Calculated properties

DFT (PBEsol) gives trigonal Zn3SeTe2(11-20) [P3m1] (8.4 Å film) a computed minimum direct band gap of 1.732 eV. PBE0@PBE gives a sheet of SiH [P-3m1] (5 layers) (remark: doubtful: differences from other cells or methods may come from unequal k-meshes, smearings or other settings) a computed minimum direct band gap of 3.566 eV. hybrid DFT (HSE06) gives trigonal Cd2PCl(11-20) [P3m1] (8.6 Å film) a computed minimum direct band gap of 1.702 eV. HSE06@PBE gives tetragonal GaAl2PAs2 [I-4m2] a computed minimum direct band gap of 2.034 eV. PBE0@PBE predicts that CuPt-ordered InAlP2(11-20) (8.0 Å film) has a computed minimum direct band gap of 3.123 eV. Experimentally, Al0.5In0.5P (alloy, F-43m) has a smallest direct gap of 2.61 eV (film, 6e+17 carriers per cm³, p-type cladding layer in laser structure, photoreflectance). HSE06@PBE gives tetragonal Al3PAs2(100) [I-4m2] (6.0 Å film) a computed minimum direct band gap of 1.211 eV. HSEsol gives rhombohedral CsKPtCl3Br3(11-20) [R3m] (11.2 Å film) a computed minimum direct band gap of 2.756 eV. HSE06@PBE gives trigonal Ga2SeS [P-3m1] a computed minimum direct band gap of 2.009 eV.